Computed values

According to DFT-PBE, NbO<sub>4</sub>V in #47 (+0.5% biaxial strain in the (001) plane) has a longest O–neighbour distance in the first coordination sphere of 2.041 Å and a (001) out-of-plane strain of -0.243 %.

At the DFT-PBEsol level, O<sub>5</sub>TaV in #10 (at 15 GPa) shows a longest O–neighbour distance in the first coordination sphere of 2.021 Å and a relative volume change of -10.15 %.

At the DFT-PBEsol level, W3MoO12 in Pmm2 (+0.75% biaxial strain in the (100) plane) shows a longest O–neighbour distance in the first coordination sphere of 1.903 Å and a (100) out-of-plane strain of -0.623 %.

According to DFT-PBEsol, Li<sub>4</sub>O<sub>6</sub>TaY in #5 (+0.8% uniaxial strain along [100]) has a longest O–neighbour distance in the first coordination sphere of 2.419 Å and a mean transverse normal strain of -0.155 %.

According to DFT (r2SCAN), Cu<sub>3</sub>O<sub>4</sub>Ti in #10 (at 3 GPa) has a longest O–neighbour distance in the first coordination sphere of 2.009 Å and a relative volume change of -2.271 %.

According to DFT (r2SCAN), HfO<sub>8</sub>TiZr<sub>2</sub> in #35 (-3% biaxial strain in the (001) plane) has a longest O–neighbour distance in the first coordination sphere of 2.117 Å and a (001) out-of-plane strain of 2.157 %.

According to DFT (r2SCAN), O<sub>8</sub>TiZr<sub>3</sub> in #38 (at 4 GPa) has a longest O–neighbour distance in the first coordination sphere of 2.079 Å and a relative volume change of -2.152 %.

At the DFT-PBE level, α-PbO2-type O<sub>2</sub>Ti (+3% biaxial strain in the (010) plane) shows a longest O–neighbour distance in the first coordination sphere of 2.110 Å and a (010) out-of-plane strain of -2.820 %.

At the DFT-PBE level, O<sub>3</sub>ScY in #10 (-0.5% biaxial strain in the (001) plane) shows a longest O–neighbour distance in the first coordination sphere of 2.875 Å and a (001) out-of-plane strain of 0.560 %.

According to DFT-PBEsol, O<sub>4</sub>SiTi in #65 (-1.5% biaxial strain in the (001) plane) has a longest O–neighbour distance in the first coordination sphere of 1.956 Å and a (001) out-of-plane strain of 0.933 %.

At the DFT-PBE level, NbO<sub>4</sub>W in #31 (+1.2% biaxial strain in the (001) plane) shows a longest O–neighbour distance in the first coordination sphere of 2.094 Å and a (001) out-of-plane strain of -1.437 %.

At the DFT (r2SCAN) level, AlGaO<sub>4</sub>Zn in #74 (+3% biaxial strain in the (100) plane) shows a longest O–neighbour distance in the first coordination sphere of 2.037 Å and a (100) out-of-plane strain of -1.862 %.

At the DFT-PBE level, GeO<sub>8</sub>SiSn<sub>2</sub> in #35 (+1% biaxial strain in the (001) plane) shows a longest O–neighbour distance in the first coordination sphere of 2.071 Å and a (001) out-of-plane strain of -0.570 %.

According to DFT (LDA), Cu2InAlO4 in C2/m (-1.6% uniaxial strain along [010]) has a longest O–neighbour distance in the first coordination sphere of 2.169 Å and a mean transverse normal strain of 0.349 %.

According to DFT-PBEsol, O<sub>3</sub>Rb<sub>2</sub>Te in #12 (+2% biaxial strain in the (010) plane) has a longest O–neighbour distance in the first coordination sphere of 1.874 Å and a (010) out-of-plane strain of -1.231 %.

At the DFT (r2SCAN) level, GeO<sub>4</sub>Si in #14 (+1.5% biaxial strain in the (001) plane) shows a longest O–neighbour distance in the first coordination sphere of 1.917 Å and a (001) out-of-plane strain of -0.789 %.

According to DFT (r2SCAN), BaO<sub>6</sub>SrTi<sub>2</sub> in #25 (+2.4% uniaxial strain along [001]) has a longest O–neighbour distance in the first coordination sphere of 2.175 Å.

At the PBE+D3(BJ) level, CdO<sub>6</sub>Sn<sub>5</sub> in #25 shows a longest O–neighbour distance in the first coordination sphere of 2.774 Å.

At the DFT-PBE level, NbO<sub>8</sub>Ti<sub>3</sub> in #21 (-0.5% biaxial strain in the (001) plane) shows a longest O–neighbour distance in the first coordination sphere of 2.019 Å and a (001) out-of-plane strain of 0.557 %.

At the DFT (r2SCAN) level, BaHfO<sub>6</sub>SrZr in #10 (at 2 GPa) shows a longest O–neighbour distance in the first coordination sphere of 2.099 Å and a relative volume change of -1.214 %.

At the DFT-PBE level, HfO<sub>6</sub>V<sub>2</sub> in #21 (-3% biaxial strain in the (100) plane) shows a longest O–neighbour distance in the first coordination sphere of 1.940 Å and a (100) out-of-plane strain of 4.038 %.

According to DFT-PBEsol, O<sub>6</sub>Pb<sub>2</sub>SeTe in #6 (remark: doubtful) has a longest O–neighbour distance in the first coordination sphere of 1.900 Å.

At the DFT-PBE level, Na<sub>2</sub>O<sub>2</sub>Pt in #71 (+2.4% biaxial strain in the (001) plane) shows a longest O–neighbour distance in the first coordination sphere of 2.082 Å and a (001) out-of-plane strain of -1.538 %.

According to DFT-PBE, IrMoO<sub>5</sub> in #38 (-1.5% biaxial strain in the (001) plane) has a longest O–neighbour distance in the first coordination sphere of 2.099 Å and a (001) out-of-plane strain of 0.641 %.

According to DFT (LDA), monoclinic O<sub>6</sub>Sr<sub>2</sub>WZn (+1% biaxial strain in the (001) plane) has a longest O–neighbour distance in the first coordination sphere of 2.099 Å and a (001) out-of-plane strain of -1.060 %.

At the DFT-PBEsol level, GaAlO3 in Cm (+0.75% biaxial strain in the (001) plane) shows a longest O–neighbour distance in the first coordination sphere of 2.059 Å and a (001) out-of-plane strain of -0.434 %.

At the DFT (r2SCAN) level, HfO<sub>4</sub>Ti in #47 shows a longest O–neighbour distance in the first coordination sphere of 2.084 Å.

At the DFT-PBEsol level, BaCaTi2O6 in Imm2 ((100) in-plane biaxial strain of +2%) shows a longest O–neighbour distance in the first coordination sphere of 2.023 Å and a (100) out-of-plane strain of -0.873 %.

According to DFT (r2SCAN), karrooite (MgTi2O5) in Cmcm (-1% biaxial strain in the (100) plane) has a longest O–neighbour distance in the first coordination sphere of 2.170 Å and a (100) out-of-plane strain of 0.816 %.

At the DFT (r2SCAN) level, Ca<sub>2</sub>Cr<sub>2</sub>O<sub>5</sub> in #55 (+1% biaxial strain in the (001) plane) (remark: not the ground state) shows a longest O–neighbour distance in the first coordination sphere of 1.957 Å and a (001) out-of-plane strain of -0.730 %.

According to DFT-PBEsol, Ge<sub>2</sub>N<sub>2</sub>O in #36 (+1% biaxial strain in the (001) plane) has a longest O–neighbour distance in the first coordination sphere of 1.771 Å and a (001) out-of-plane strain of -0.211 %.

At the DFT-PBE level, Ge<sub>3</sub>O<sub>8</sub>Sn in #12 (-0.5% biaxial strain in the (001) plane) shows a longest O–neighbour distance in the first coordination sphere of 2.081 Å and a (001) out-of-plane strain of 0.575 %.